DFT results

When B substituting for N (site 1 of 2) in IrN$_{2}$ (iridium dinitride) (P2$_{1}$/c) (1 in 24) is calculated with hybrid DFT (HSE06) (remark: doubtful: the cell isn't fully relaxed), the substitution energy is 0.22 eV.

We ran DFT-PBEsol on Ru substituting for Co (13-fold site) in Ti5Co4Pd (P4/mmm) (1 in 16) and found that its substitution energy is -0.63 eV.

We ran DFT (r2SCAN) on Al substituting for Sn in paolovite (Pd$_{2}$Sn) (1 in 8) and found that its substitution energy is -0.86 eV.

We ran r²SCAN+SOC on Ge substituting for Ga in Ti$_{10}$Ga$_{6}$C (P$\bar{3}$1m) (1 in 18) (remark: doubtful: it includes the strain energy of another functional's geometry) and found that its substitution energy is -0.73 eV.

We ran MACE-MPA-0 (machine-learned potential) on Zn substituting for Mg in Sr$_{2}$Mg$_{2}$SiGe (P4mm) (1 in 8) and found that its substitution energy is 0.26 eV.

We ran optB88-vdW on Si substituting for Ga in Ca$_{4}$Ag$_{2}$InGa (R$\bar{3}$m) (1 in 4) (remark: doubtful: it includes the strain energy of another functional's geometry) and found that its substitution energy is -0.02 eV.

We ran r²SCAN+SOC on K substituting for La (next to 8 Ge and 4 Pt) in La2PtGe3 (Pmm2) (1 in 8) (remark: doubtful: it includes the strain energy of another functional's geometry) and found that its substitution energy is 2.54 eV.

We ran DFT (r2SCAN) on Al substituting for Cr in beta-chromium heminitride (P$\bar{3}$1m) (1 in 18) (remark: doubtful) and found that its substitution energy is -0.30 eV.

When Pt substituting for Pd in Sc$_{3}$Pd$_{2}$Zn$_{7}$ (C2/m) (1 in 6) is calculated with DFT (r2SCAN), the substitution energy is -0.39 eV.

When Be substituting for Cu in L12 PtCu$_{3}$ (1 in 24) is calculated with DFT (r2SCAN), the substitution energy is -0.67 eV.

When Cd substituting for Mg (next to 4 Mg and 12 Ni) in Mg$_{3}$YNi$_{8}$ (R3m) (1 in 12) is calculated with PET-MAD-S 1.6 (machine-learned potential), the substitution energy is 0.48 eV.

When Au substituting for Ag in Ag$_{2}$ZnSnS$_{4}$ (AZTS) (I$\bar{4}$2m) (1 in 8) is calculated with PET-OMat-S+D3(BJ) (machine-learned potential), the substitution energy is 0.53 eV.

When La substituting for Y (next to 3 As and 3 Bi) in Y$_{6}$As$_{2}$SbBi$_{3}$ (P$\bar{1}$) (1 in 18) is calculated with r²SCAN+SOC (remark: doubtful: it includes the strain energy of another functional's geometry), the substitution energy is -0.14 eV.

When P substituting for As (site 6 of 6) in In5GaAs6 (P3m1) (1 in 18) is calculated with DFT-PBEsol, the substitution energy is -0.04 eV.

When P substituting for O (site 3 of 4) in CaZrTi2O7 (C2) (1 in 21) is calculated with SevenNet-0+D3(BJ) (machine-learned potential), the substitution energy is 5.68 eV.

When As substituting for Se (site 3 of 3) in Mg$_{3}$Zn$_{5}$S$_{5}$Se$_{3}$ (Pm) (1 in 6) is calculated with MACE-MPA-0 (machine-learned potential), the substitution energy is 1.80 eV.

We ran DFT-PBEsol on Ir substituting for Cu in roquesite (copper indium disulfide) (1 in 8) and found that its substitution energy is 2.61 eV.

When Te substituting for As in AlB$_{3}$P$_{3}$As (Pm) (1 in 8) is calculated with WC (remark: doubtful: it includes the strain energy of another functional's geometry), the substitution energy is 2.02 eV.

When Cl substituting for O in BaZnOS (P3m1) (1 in 9) is calculated with LAK (remark: doubtful: it includes the strain energy of another functional's geometry), the substitution energy is 3.02 eV.

When P substituting for O in Na2Ba2UO2S4 (P-1) (1 in 6) is calculated with DFT-PBEsol, the substitution energy is 5.98 eV.

We ran DFT (r2SCAN) on Sn substituting for As in In$_{3}$AlP$_{2}$As$_{2}$ (Cmm2) (1 in 8) and found that its substitution energy is 2.11 eV.

When As substituting for Se (site 2 of 3) in NiV2Se6 (C2/m) (1 in 18) is calculated with rVV10, the substitution energy is 0.97 eV.

We ran r²SCAN+SOC on Cd substituting for Zn (site 6 of 6) in ZnO (zinc monoxide) (P3m1) (1 in 18) and found that its substitution energy is 1.13 eV.

When Nb substituting for V in zircon-type ScVO4 (I41/amd) (1 in 6) is calculated with hybrid DFT (HSE06) (remark: doubtful: it includes the strain energy of another functional's geometry), the substitution energy is -0.13 eV.